Relaxed structures from a DFT study of interstitial Zn at the Frank partial of vacancy type in Si (Fd-3m)

They can include metastable forms and reference structures, such as a clean host or a free molecule. Learned potentials proposed many of the starting structures, and made any amorphous part.

The defect in the dipole's cell (Si616Zn), relaxed in r2SCAN:
617
Lattice="21.269 -20.057 -2.2998 19.0102 20.057 1.6686 0 0 15.3992" pbc="T T T"
Si 29.552 -3.345 -0.671
Si 31.861 -7.099 -0.562
Si 34.04 -6.1 -0.601
Si 34.059 -3.716 -0.631
Si 36.275 -2.804 -0.627
Si 29.709 -10.623 -0.451
Si 22.981 -13.397 -0.362
Si 23.011 -11.048 -0.367
Si 25.24 -10.19 -0.397
Si 25.267 -7.839 -0.399
Si 20.742 -7.288 -0.359
Si 27.457 -6.871 -0.443
Si 20.737 -4.981 -0.354
Si 27.47 -4.517 -0.437
Si 22.939 -4.209 -0.364
Si 18.605 -1.136 -0.367
Si 18.419 -17.285 -0.336
Si 20.694 -16.531 -0.346
Si 20.725 -14.181 -0.34
Si 16.2 -13.269 -0.3
Si 16.209 -10.916 -0.293
Si 18.488 -10.319 -0.329
Si 18.504 -8.004 -0.338
Si 14.017 -6.867 -0.293
Si 14.036 -4.536 -0.329
Si 16.344 -4.165 -0.345
Si 22.767 -1.926 -0.293
Si 11.753 -9.689 -0.191
Si 11.725 -7.306 -0.161
Si 24.879 -1.103 -0.229
Si 7.348 -6.034 -0.081
Si 24.901 1.167 -0.11
Si 7.383 -3.622 -0.042
Si 9.656 -2.879 -0.046
Si 2.809 -0.383 0.042
Si 27.208 1.398 0.024
Si 7.306 0.437 0.13
Si 9.543 -0.349 0.243
Si 30.79 -0.386 0.961
Si 33.077 -0.589 1.182
Zn 29.639 1.591 1.198
Si 30.722 -3.948 1.315
Si 32.958 -2.986 1.313
Si 13.184 -1.364 1.275
Si 39.691 -0.385 1.302
Si 37.442 0.385 1.278
Si 30.718 -6.37 1.365
Si 15.463 -1.14 1.431
Si 32.9 3.752 1.382
Si 32.945 6.148 1.414
Si 26.359 -13.272 1.536
Si 26.386 -10.9 1.523
Si 28.571 -9.912 1.482
Si 28.607 -7.531 1.475
Si 24.117 -7.155 1.536
Si 26.319 -3.904 1.525
Si 15.443 1.124 1.528
Si 30.551 3.662 1.466
Si 28.534 7.429 1.506
Si 28.504 9.799 1.527
Si 21.846 -17.293 1.576
Si 24.106 -16.496 1.568
Si 17.304 -14.12 1.614
Si 24.128 -14.135 1.56
Si 19.583 -13.426 1.59
Si 19.614 -11.085 1.591
Si 21.868 -10.323 1.564
Si 15.112 -10.066 1.643
Si 21.89 -7.99 1.562
Si 15.11 -7.727 1.628
Si 17.401 -7.23 1.591
Si 17.423 -4.935 1.581
Si 24.121 -4.826 1.551
Si 19.643 -4.221 1.575
Si 12.964 -3.648 1.595
Si 19.62 -1.917 1.567
Si 21.763 -1.145 1.629
Si 17.552 1.945 1.604
Si 26.257 6.935 1.618
Si 24.072 10.99 1.619
Si 24.086 13.351 1.626
Si 12.839 -10.605 1.719
Si 26.066 -1.613 1.693
Si 21.731 1.155 1.674
Si 17.361 4.221 1.679
Si 23.946 4.202 1.665
Si 12.774 4.406 1.738
Si 26.245 4.598 1.652
Si 19.559 5.003 1.67
Si 19.546 7.31 1.676
Si 14.99 7.79 1.712
Si 21.781 8.043 1.657
Si 15.021 10.148 1.712
Si 21.793 10.361 1.651
Si 17.246 11.033 1.685
Si 17.274 13.385 1.681
Si 19.528 14.183 1.662
Si 19.555 16.533 1.668
Si 21.827 17.291 1.661
Si 8.402 -6.967 1.83
Si 10.652 -6.354 1.79
Si 10.658 -3.939 1.837
Si 23.876 1.929 1.782
Si 12.8 6.781 1.751
Si 10.563 10.561 1.763
Si 3.968 -3.549 1.911
Si 6.238 -2.795 1.9
Si 3.983 2.796 1.943
Si 10.69 3.136 1.931
Si 6.221 3.652 1.934
Si 6.231 6.042 1.908
Si 8.413 7.035 1.874
Si 6.187 -0.386 2.03
Si 3.948 0.405 1.979
Si 27.726 0.041 2.057
Si 10.565 0.675 2.226
Si 29.713 -0.917 2.947
Si 12.609 -0.117 3.143
Si 34.065 0.385 3.134
Si 36.276 -2.806 3.228
Si 36.305 -0.406 3.192
Si 31.858 -7.096 3.293
Si 34.04 -6.104 3.273
Si 34.063 -3.722 3.254
Si 29.557 -3.316 3.28
Si 34 2.818 3.268
Si 36.275 3.567 3.26
Si 29.709 -10.622 3.403
Si 27.459 -6.859 3.415
Si 27.476 -4.501 3.441
Si 16.462 -1.898 3.377
Si 14.233 1.579 3.446
Si 31.866 7.072 3.362
Si 18.419 -17.281 3.509
Si 20.694 -16.53 3.502
Si 20.727 -14.18 3.51
Si 22.983 -13.396 3.489
Si 16.174 -13.316 3.549
Si 23.013 -11.046 3.484
Si 18.474 -10.339 3.522
Si 25.242 -10.186 3.455
Si 18.494 -8.02 3.513
Si 25.27 -7.834 3.455
Si 20.734 -7.298 3.492
Si 20.732 -4.99 3.496
Si 14.036 -4.534 3.522
Si 16.344 -4.165 3.505
Si 22.934 -4.216 3.486
Si 18.605 -1.136 3.481
Si 18.566 1.163 3.529
Si 29.565 4.261 3.485
Si 29.583 6.6 3.484
Si 25.163 10.134 3.538
Si 27.429 10.711 3.475
Si 16.191 -10.951 3.557
Si 14.017 -6.865 3.559
Si 22.774 -1.933 3.554
Si 24.886 -1.106 3.623
Si 20.71 1.936 3.591
Si 27.31 3.713 3.581
Si 13.976 3.86 3.638
Si 20.654 4.242 3.591
Si 16.165 4.81 3.614
Si 22.867 4.969 3.59
Si 16.158 7.136 3.63
Si 22.882 7.268 3.581
Si 25.167 7.79 3.551
Si 18.382 7.989 3.606
Si 18.398 10.322 3.606
Si 13.88 10.861 3.644
Si 20.649 11.098 3.581
Si 13.907 13.235 3.632
Si 20.674 13.437 3.583
Si 16.128 14.124 3.609
Si 22.95 14.146 3.56
Si 16.149 16.489 3.601
Si 18.404 17.294 3.595
Si 11.752 -9.687 3.664
Si 11.727 -7.304 3.691
Si 24.889 1.165 3.72
Si 11.664 7.47 3.689
Si 11.702 9.855 3.684
Si 7.347 -6.034 3.772
Si 7.383 -3.622 3.809
Si 9.656 -2.879 3.804
Si 9.544 3.881 3.849
Si 9.555 6.307 3.799
Si 2.808 -0.382 3.892
Si 0.56 0.388 3.867
Si 27.179 1.395 3.873
Si 7.359 2.871 3.862
Si 7.307 0.439 3.98
Si 9.544 -0.348 4.094
Si 30.724 0.314 4.865
Si 32.959 -0.454 5.032
Si 32.906 -2.903 5.149
Si 13.185 -1.362 5.125
Si 37.444 0.389 5.126
Si 30.731 -6.383 5.233
Si 30.745 -3.972 5.191
Si 39.691 -0.384 5.153
Si 30.596 2.94 5.204
Si 32.871 3.661 5.217
Si 28.573 -9.907 5.336
Si 28.61 -7.523 5.33
Si 15.463 -1.139 5.28
Si 32.907 6.089 5.26
Si 21.846 -17.291 5.426
Si 24.106 -16.494 5.419
Si 24.129 -14.133 5.411
Si 19.582 -13.427 5.44
Si 26.36 -13.27 5.387
Si 19.612 -11.088 5.441
Si 26.388 -10.896 5.375
Si 21.867 -10.323 5.414
Si 21.889 -7.99 5.413
Si 17.392 -7.241 5.441
Si 24.116 -7.149 5.387
Si 17.418 -4.943 5.43
Si 24.115 -4.82 5.405
Si 19.637 -4.228 5.423
Si 26.303 -3.878 5.382
Si 12.963 -3.647 5.445
Si 19.619 -1.922 5.413
Si 15.446 1.124 5.374
Si 28.517 7.473 5.41
Si 28.496 9.83 5.409
Si 17.303 -14.126 5.466
Si 15.1 -10.089 5.491
Si 15.101 -7.744 5.477
Si 21.763 -1.151 5.474
Si 21.726 1.15 5.523
Si 17.555 1.944 5.45
Si 17.362 4.221 5.528
Si 23.939 4.195 5.518
Si 26.237 4.584 5.506
Si 19.559 5.002 5.52
Si 26.252 6.925 5.474
Si 19.545 7.309 5.526
Si 21.78 8.042 5.509
Si 21.793 10.361 5.502
Si 17.245 11.033 5.535
Si 24.071 10.99 5.471
Si 17.274 13.386 5.531
Si 24.085 13.351 5.477
Si 19.527 14.184 5.512
Si 19.555 16.534 5.518
Si 21.826 17.292 5.51
Si 12.825 -10.635 5.566
Si 10.651 -6.353 5.641
Si 26.087 -1.581 5.552
Si 23.87 1.919 5.624
Si 12.774 4.406 5.588
Si 12.8 6.781 5.602
Si 14.99 7.79 5.563
Si 15.021 10.148 5.565
Si 10.563 10.564 5.616
Si 8.399 -6.958 5.69
Si 10.659 -3.938 5.687
Si 6.236 -2.79 5.748
Si 8.413 7.035 5.727
Si 3.967 -3.547 5.761
Si 3.946 0.407 5.829
Si 3.982 2.797 5.793
Si 10.69 3.136 5.781
Si 6.221 3.652 5.784
Si 6.231 6.043 5.759
Si 6.186 -0.383 5.879
Si 27.7 0.129 5.865
Si 10.567 0.676 6.076
Si 29.733 -0.691 6.769
Si 36.305 -0.403 7.038
Si 12.612 -0.115 6.992
Si 34.068 0.393 6.984
Si 34.035 -6.072 7.111
Si 34.041 -3.673 7.084
Si 29.59 -3.168 7.078
Si 36.272 -2.799 7.075
Si 34.011 2.813 7.122
Si 36.282 3.564 7.112
Si 31.868 -7.099 7.151
Si 16.46 -1.901 7.224
Si 29.611 3.988 7.193
Si 31.856 7.031 7.205
Si 22.985 -13.391 7.339
Si 23.017 -11.039 7.334
Si 29.711 -10.621 7.254
Si 25.248 -10.171 7.304
Si 25.282 -7.812 7.304
Si 20.729 -7.303 7.341
Si 27.474 -6.814 7.263
Si 20.723 -4.996 7.347
Si 27.506 -4.435 7.278
Si 22.923 -4.223 7.338
Si 18.604 -1.139 7.328
Si 14.239 1.578 7.295
Si 29.608 6.42 7.251
Si 27.424 10.724 7.341
Si 18.42 -17.282 7.363
Si 20.695 -16.528 7.354
Si 20.727 -14.178 7.36
Si 16.17 -13.323 7.4
Si 16.187 -10.959 7.407
Si 18.47 -10.344 7.371
Si 18.489 -8.025 7.363
Si 14.012 -6.875 7.407
Si 14.033 -4.541 7.37
Si 16.34 -4.169 7.353
Si 22.761 -1.942 7.404
Si 18.563 1.16 7.378
Si 20.706 1.933 7.44
Si 27.312 3.679 7.427
Si 20.651 4.239 7.443
Si 22.864 4.964 7.443
Si 22.88 7.264 7.433
Si 25.164 7.783 7.403
Si 25.161 10.13 7.389
Si 20.648 11.099 7.431
Si 20.674 13.438 7.432
Si 22.948 14.148 7.409
Si 18.405 17.295 7.446
Si 11.75 -9.704 7.509
Si 11.722 -7.316 7.538
Si 24.871 -1.121 7.47
Si 13.977 3.858 7.487
Si 16.165 4.809 7.463
Si 16.159 7.135 7.48
Si 11.664 7.47 7.54
Si 18.382 7.989 7.456
Si 11.702 9.855 7.536
Si 18.398 10.321 7.455
Si 13.882 10.855 7.5
Si 13.912 13.227 7.493
Si 16.13 14.123 7.46
Si 16.151 16.489 7.453
Si 7.342 -6.016 7.619
Si 24.849 1.146 7.576
Si 7.381 -3.611 7.658
Si 9.656 -2.876 7.653
Si 2.808 -0.381 7.743
Si 0.559 0.389 7.718
Si 27.126 1.382 7.734
Si 7.359 2.87 7.713
Si 9.544 3.88 7.7
Si 9.555 6.306 7.65
Si 7.306 0.438 7.83
Si 9.544 -0.347 7.943
Si 30.73 0.349 8.766
Si 32.962 -0.44 8.888
Si 30.731 -3.913 9.011
Si 32.907 -2.883 9.005
Si 13.186 -1.363 8.973
Si 39.689 -0.384 9.003
Si 37.44 0.389 8.978
Si 30.72 -6.349 9.064
Si 15.465 -1.14 9.129
Si 30.603 2.908 9.081
Si 32.872 3.651 9.069
Si 32.905 6.075 9.112
Si 26.36 -13.267 9.235
Si 26.389 -10.892 9.223
Si 28.572 -9.899 9.181
Si 28.61 -7.51 9.174
Si 24.117 -7.147 9.235
Si 24.119 -4.819 9.25
Si 26.309 -3.873 9.225
Si 15.448 1.124 9.226
Si 28.542 7.369 9.2
Si 28.509 9.762 9.226
Si 21.845 -17.291 9.278
Si 24.105 -16.494 9.269
Si 17.302 -14.127 9.317
Si 24.13 -14.132 9.26
Si 19.581 -13.427 9.29
Si 19.612 -11.088 9.29
Si 21.867 -10.322 9.263
Si 15.098 -10.091 9.34
Si 21.889 -7.989 9.261
Si 15.099 -7.746 9.326
Si 17.39 -7.242 9.29
Si 17.413 -4.945 9.279
Si 19.631 -4.23 9.273
Si 12.964 -3.647 9.293
Si 19.612 -1.924 9.263
Si 21.754 -1.153 9.324
Si 17.559 1.942 9.303
Si 26.257 6.909 9.318
Si 24.067 10.991 9.317
Si 24.084 13.353 9.325
Si 12.824 -10.637 9.416
Si 26.07 -1.583 9.404
Si 21.711 1.147 9.379
Si 17.36 4.218 9.378
Si 23.946 4.184 9.364
Si 12.776 4.402 9.436
Si 26.249 4.571 9.354
Si 19.557 5.001 9.37
Si 12.803 6.775 9.449
Si 19.543 7.308 9.376
Si 14.992 7.786 9.415
Si 21.777 8.042 9.358
Si 15.025 10.143 9.417
Si 21.79 10.361 9.351
Si 17.247 11.032 9.385
Si 17.276 13.385 9.381
Si 19.528 14.184 9.362
Si 19.555 16.534 9.368
Si 21.827 17.293 9.361
Si 8.399 -6.96 9.517
Si 10.651 -6.354 9.486
Si 10.659 -3.938 9.535
Si 23.853 1.912 9.482
Si 10.568 10.56 9.472
Si 3.968 -3.547 9.61
Si 6.237 -2.791 9.601
Si 3.982 2.798 9.644
Si 10.691 3.133 9.63
Si 6.221 3.652 9.635
Si 6.232 6.043 9.609
Si 8.414 7.036 9.577
Si 6.186 -0.383 9.73
Si 27.689 0.117 9.714
Si 3.948 0.407 9.679
Si 10.567 0.674 9.925
Si 29.72 -0.701 10.633
Si 12.612 -0.118 10.841
Si 34.064 0.392 10.847
Si 34.042 -3.673 10.934
Si 29.59 -3.179 10.932
Si 36.273 -2.8 10.926
Si 36.304 -0.403 10.893
Si 31.871 -7.106 10.97
Si 34.036 -6.073 10.956
Si 34.008 2.811 10.981
Si 36.28 3.563 10.966
Si 29.711 -10.623 11.095
Si 27.475 -6.816 11.111
Si 27.503 -4.438 11.124
Si 16.462 -1.898 11.076
Si 14.236 1.577 11.145
Si 29.612 3.98 11.064
Si 29.608 6.413 11.101
Si 31.854 7.028 11.054
Si 27.425 10.722 11.147
Si 18.416 -17.28 11.219
Si 20.693 -16.528 11.206
Si 20.728 -14.177 11.209
Si 22.985 -13.39 11.188
Si 23.018 -11.039 11.182
Si 18.47 -10.343 11.22
Si 25.248 -10.172 11.152
Si 18.489 -8.024 11.212
Si 25.282 -7.813 11.151
Si 20.729 -7.303 11.19
Si 20.722 -4.996 11.194
Si 14.035 -4.535 11.219
Si 16.342 -4.165 11.204
Si 22.922 -4.224 11.182
Si 18.605 -1.137 11.18
Si 18.564 1.162 11.236
Si 25.165 7.787 11.242
Si 25.162 10.133 11.231
Si 16.17 -13.32 11.251
Si 16.187 -10.956 11.257
Si 14.016 -6.867 11.254
Si 22.752 -1.943 11.254
Si 24.859 -1.123 11.323
Si 20.708 1.934 11.301
Si 27.312 3.67 11.283
Si 13.976 3.857 11.338
Si 20.653 4.24 11.29
Si 16.166 4.806 11.314
Si 22.867 4.964 11.284
Si 16.161 7.13 11.33
Si 22.882 7.264 11.277
Si 18.382 7.988 11.306
Si 18.399 10.321 11.305
Si 13.882 10.864 11.343
Si 20.648 11.099 11.281
Si 13.909 13.243 11.331
Si 20.675 13.437 11.282
Si 16.131 14.126 11.308
Si 22.949 14.147 11.259
Si 16.148 16.491 11.3
Si 18.404 17.296 11.295
Si 11.75 -9.69 11.354
Si 11.725 -7.306 11.386
Si 24.85 1.144 11.429
Si 11.669 7.46 11.387
Si 11.711 9.842 11.381
Si 7.347 -6.034 11.466
Si 7.384 -3.622 11.507
Si 9.656 -2.879 11.502
Si 9.545 3.878 11.549
Si 9.557 6.303 11.498
Si 2.809 -0.382 11.591
Si 0.561 0.389 11.566
Si 27.129 1.369 11.587
Si 7.359 2.869 11.562
Si 7.307 0.438 11.68
Si 9.544 -0.349 11.792
Si 30.703 0.303 12.637
Si 32.95 -0.456 12.742
Si 30.751 -3.992 12.83
Si 13.185 -1.364 12.824
Si 37.448 0.391 12.826
Si 30.738 -6.398 12.894
Si 32.904 -2.907 12.861
Si 39.694 -0.384 12.851
Si 32.866 3.653 12.926
Si 28.573 -9.911 13.026
Si 28.612 -7.529 13.016
Si 15.464 -1.14 12.981
Si 30.591 2.927 12.974
Si 32.903 6.082 12.965
Si 28.521 7.462 12.999
Si 28.495 9.822 13.049
Si 21.847 -17.292 13.126
Si 24.106 -16.495 13.118
Si 24.129 -14.134 13.109
Si 19.582 -13.427 13.138
Si 26.36 -13.271 13.084
Si 19.613 -11.086 13.139
Si 26.387 -10.898 13.07
Si 21.867 -10.323 13.112
Si 21.889 -7.99 13.109
Si 17.398 -7.232 13.14
Si 24.116 -7.151 13.083
Si 17.422 -4.936 13.13
Si 24.113 -4.823 13.095
Si 19.641 -4.223 13.124
Si 26.3 -3.884 13.071
Si 12.964 -3.648 13.144
Si 19.617 -1.917 13.116
Si 15.443 1.124 13.077
Si 17.303 -14.121 13.168
Si 15.109 -10.07 13.187
Si 15.107 -7.73 13.174
Si 26.065 -1.592 13.249
Si 21.76 -1.147 13.177
Si 21.73 1.154 13.238
Si 17.552 1.943 13.154
Si 17.362 4.22 13.229
Si 23.946 4.197 13.21
Si 26.243 4.593 13.193
Si 19.56 5.002 13.219
Si 26.256 6.932 13.16
Si 19.546 7.309 13.226
Si 21.782 8.042 13.206
Si 21.794 10.36 13.2
Si 17.247 11.033 13.234
Si 24.072 10.99 13.165
Si 17.276 13.385 13.23
Si 24.086 13.351 13.174
Si 19.528 14.184 13.212
Si 19.555 16.534 13.217
Si 21.827 17.292 13.21
Si 12.835 -10.611 13.262
Si 10.652 -6.354 13.337
Si 23.877 1.923 13.341
Si 12.775 4.402 13.288
Si 12.802 6.776 13.302
Si 14.991 7.787 13.261
Si 15.024 10.144 13.26
Si 10.569 10.555 13.303
Si 8.403 -6.968 13.376
Si 10.659 -3.939 13.386
Si 6.238 -2.796 13.449
Si 8.414 7.034 13.422
Si 3.968 -3.549 13.46
Si 3.948 0.405 13.528
Si 3.983 2.797 13.493
Si 10.691 3.133 13.481
Si 6.221 3.652 13.483
Si 6.232 6.043 13.457
Si 6.187 -0.386 13.579
Si 27.702 0.088 13.565
Si 10.566 0.673 13.775
Si 29.683 -0.971 14.373
Si 36.31 -0.405 14.734
Si 12.61 -0.118 14.692
Si 34.071 0.383 14.687
Si 33.989 2.815 14.843
Si 36.268 3.564 14.822
Si 29.574 4.228 14.837
Si 16.461 -1.898 14.927
Si 29.581 6.576 14.892
Si 31.862 7.063 14.899
Si 14.233 1.577 14.997
Si 27.429 10.711 15.013
Si 18.56 1.162 15.083
Si 20.703 1.937 15.146
Si 27.319 3.726 15.123
Si 20.655 4.243 15.141
Si 22.869 4.969 15.136
Si 22.884 7.267 15.128
Si 25.169 7.791 15.094
Si 25.163 10.135 15.083
Si 20.65 11.098 15.13
Si 20.675 13.437 15.132
Si 22.95 14.146 15.108
Si 16.151 16.488 15.149
Si 18.405 17.295 15.144
Si 13.977 3.858 15.188
Si 16.165 4.81 15.163
Si 16.159 7.135 15.179
Si 11.665 7.469 15.237
Si 18.383 7.989 15.155
Si 11.702 9.855 15.229
Si 18.399 10.322 15.155
Si 13.882 10.857 15.188
Si 13.911 13.229 15.172
Si 16.13 14.123 15.157
Si 9.555 6.306 15.347
Si 0.561 0.388 15.417
Si 7.359 2.869 15.411
Si 9.544 3.88 15.398
